## Fe2LiNaO4 (Cm)
r²SCAN+U results
density ρ: 4.33 g/cc
formation energy with respect to competing phases: 42 meV/atom

## Co4N (Cmcm)
DFT-PBE results
formation enthalpy: 0.17 eV atom⁻¹